Q: What does DFT-r2SCAN give for the rhombohedral barium bismuthate (11-20) surface (top layer O, then O and O, from the bulk band edges)?
A: The EA is 4.42 eV.

Q: What does r2SCAN+rVV10 give for the Tm2MgSe4 spinel (110) surface (top layer half a layer of Tm, then Se, from the bulk band edges) (remark: 4f levels left out)?
A: The EA is 4.07 eV.

Q: What does DFT-HSE06 give for the monoclinic Zn2Ti3O8 (100) surface in C2/m, monoclinic (top layer Zn, then 4 O, from the bulk band edges)?
A: The EA is 3.68 eV.

Task: estimate the DFT-HSE06 result for the monoclinic Mg2ZrO4 (20-1) surface in C2/m, monoclinic (top layer O, then Mg, from the bulk band edges).
Answer: EA 1.11 eV

Task: estimate the DFT-HSE06 result for the triclinic RbSbBrF3 (010) surface in P-1, triclinic (top layer F, then Sb, from the bulk band edges).
Answer: EA 1.79 eV

Task: estimate the DFT-HSE06 result for the monoclinic MgAu2F8 (011) surface in P21/c, monoclinic (top layer F, then F, Au, F and F, from the bulk band edges).
Answer: EA 6.65 eV

Q: What does DFT-HSE06 give for the half-Heusler TiRhSb (100) surface (top layer half a layer of Rh, then TiSb, from the bulk band edges)?
A: The EA is 3.04 eV.

Q: What does DFT-HSE06 give for the rhombohedral Y3IrO6 (10-11) surface in R-3, rhombohedral (top layer half a layer of Ir, then O and O, from the bulk band edges)?
A: The EA is 1.68 eV.

Task: estimate the DFT-HSE06 result for the tetragonal Cu2GaBSe4 (102) surface in I-4, tetragonal (top layer Se, then Cu2GaBSe2, from the bulk band edges).
Answer: EA 3.54 eV

Q: What does DFT-HSE06 give for the tetragonal SCBO (001) surface in I4/mcm, tetragonal (top layer half a layer of Sr, then Cu2B2O6, from the bulk band edges)?
A: The EA is 0.42 eV.

Q: What does DFT-HSE06 give for the (010) surface of NaInW2O8 in P2/c (ending in 4 O over NaIn, from the bulk band edges)?
A: The EA is 3.29 eV.

Q: What does DFT-HSE06 give for the monoclinic BaMnB2O5 (11-1) surface in P21/c, monoclinic (top layer half a layer of Ba, then O, from the bulk band edges)?
A: The EA is -0.05 eV.